{"formula": "NiTb2BaO5", "sg": "#71", "xc": "r2SCAN+U", "formation energy from the elements [eV atom⁻¹]": -3.14}
{"formula": "MoYSr2O6", "sg": "#12", "xc": "r2SCAN+U", "formation energy from the elements [eV atom⁻¹]": -3.07}
{"formula": "sodium orthotitanate", "sg": "#2", "xc": "r2SCAN meta-GGA", "formation energy from the elements [eV atom⁻¹]": -2.31}
{"formula": "InAsS", "sg": "P21/m", "xc": "r2SCAN+rVV10", "formation energy from the elements [eV atom⁻¹]": -0.46}
{"formula": "hilgardite-1A (Ca2B5O9Cl·H2O)", "sg": "#1", "xc": "r2SCAN meta-GGA", "formation energy from the elements [eV atom⁻¹]": -2.58}
{"formula": "ZnRbBP2O8", "sg": "#2", "xc": "r2SCAN meta-GGA", "formation energy from the elements [eV atom⁻¹]": -2.41}
{"formula": "Er2Cs3Br9", "sg": "#167", "xc": "r2SCAN+rVV10", "formation energy from the elements [eV atom⁻¹]": -2.17}
{"formula": "NiLaB3O7", "sg": "#67", "xc": "r2SCAN+U", "formation energy from the elements [eV atom⁻¹]": -2.79}
{"formula": "ZnS2O6F2", "sg": "#147", "xc": "r2SCAN+rVV10", "formation energy from the elements [eV atom⁻¹]": -1.69}
{"formula": "thorium nitride bromide", "sg": "#129", "xc": "r2SCAN+rVV10", "formation energy from the elements [eV atom⁻¹]": -2.27}